First-principles data

Task: estimate the ωB97X-D3(BJ) result for gaseous Zr(NHMe)4⁺ (doublet, cation of: tetrakis(methylamido)zirconium).
Answer: length of the shortest bond between central Zr and ligand N 1.999 angstrom, maximum centre-to-ligand Zr–N distance 2.274 angstrom, smallest angle subtended at zirconium by two bonded nitrogen atoms 98 degrees and widest angle at zirconium between two Zr–N bonds 117 degrees

Q: What does r2SCAN meta-GGA give for ZrN (space group Fm-3m) (in shear on (001) along [110], other stresses relaxed)?
A: The shortest Zr–N bond length at peak stress among bonds present in the unstrained crystal is 2.27 angstrom and the maximum Zr–N bond length at peak stress (bonds as defined in the unstrained crystal) is 2.45 angstrom.